| formula | case | functional | remark | result |
|---|---|---|---|---|
| Al(Me-amd)I2 adsorbed on Al/Cu-terminated θ-CuAl2(101) | Me-amd: N,N'-dimethylacetamidinate | RPBE//rev-vdW-DF2 | the same calculation in rev-vdW-DF2 missed its lab check | adsorption energy E_ads (negative = bound) -0.08 eV; formation energy with Al(s), CH4(g), NH3(g), HI(g) and H2(g) as reference species 2.14 eV |
| Mo(C6H6)2 adsorbed on Mo(321) precovered with 6.6 CO per nm² | 1.67 nm² cell | r2SCAN+rVV10//rev-vdW-DF2 | the same calculation in rev-vdW-DF2 missed its lab check on clean surfaces; a bond is so stretched that an adsorbate may be little more than its pieces | adsorption energy E_ads (negative = bound) -3.82 eV |
| RuCp2 adsorbed on Ge(110), with one H on each top Ge atom | adsorbed as the whole molecule, 0.74 per square nanometre | rev-vdW-DF2//r2SCAN+rVV10 | not checked against measurements | adsorption energy (negative if bound) -0.37 eV |
| MeOH adsorbed on AlN(0001), with OH on three in four of the top Al atoms and H2O on the rest | adsorbed as the whole molecule, 1.00 per square nanometre | ωB97M-V//r2SCAN+rVV10 | not checked against measurements; the slab has an unscreened polarization field; the surface is metastable, as it has a lower form | adsorption energy (negative if bound) -0.68 eV |
| SiH2I2/MgO(100), clean surface | adsorbed as the whole molecule, 0.71 per square nanometre | r2SCAN+rVV10 | not checked against measurements | adsorption energy (negative if bound) -1.47 eV |
| Ti(N(CH3)2)2Cl2 adsorbed on Al-terminated Al3Ti(110) precovered with 7.1 CH3 per nm² | 1.4 nm² of surface per periodic cell | RPBE//rev-vdW-DF2 | the same calculation in rev-vdW-DF2 missed its lab check on clean surfaces; an adsorbed state may be short-lived; the layer has a lower arrangement that the search missed; the layer is metastable | adsorption energy E_ads (negative = bound) 0.20 eV |
| surface-bound SiBr3CH3 on silicon-terminated Mo5Si3(110) | - | r2SCAN+rVV10//rev-vdW-DF2 | the same calculation in rev-vdW-DF2 missed its lab check; an adsorbed state has a lower form, perhaps behind a barrier | adsorption energy E_ads (negative = bound) -0.52 eV; formation energy referenced to gas-phase CH4, SiH4, HBr and H2 -2.87 eV |
| IrCl3 adsorbed on Si-terminated IrSi(011) (axes b < a < c) with 8.3 I per nm² adsorbed beforehand | 1.57 nm² of surface per periodic cell | rev-vdW-DF2 | this method missed its lab check on clean surfaces; the layer rearranges into a higher form than its reference, and a lower one may exist; it may split as it lands | adsorption energy E_ads (negative = bound) -2.64 eV |
| W(NtBu)2(NMe2)2 adsorbed on bare hexagonal La2O3(0001) | adsorbed as the whole molecule, 0.62 per square nanometre | RPBE-D3//r2SCAN+rVV10 | not checked against measurements | adsorption energy (negative if bound) -1.57 eV |
| adsorbed ZrCl4 on bare amorphous Al2O3 | adsorbed as the whole molecule, 0.90 per square nanometre | r2SCAN+rVV10 | not checked against measurements; one small patch, and a learned potential made the glass; at best metastable, as a reacted form is lower in r2SCAN+rVV10 | adsorption energy (negative if bound) -3.10 eV |
| HCOOH on Si(100)-(2×1) with each dimer atom capped by a single F | adsorbed as the whole molecule, 0.85 per square nanometre | r2SCAN+rVV10 in VASP | not checked against measurements; at best metastable, as a reacted form is lower in r2SCAN+rVV10 | adsorption energy (negative if bound) -0.76 eV |
| Zr(NEtMe)4 adsorbed on bare wurtzite ZnO(10-10) | adsorbed as the whole molecule, 0.54 per square nanometre | ωB97M-V//r2SCAN+rVV10 | not checked against measurements | adsorption energy (negative if bound) -4.13 eV |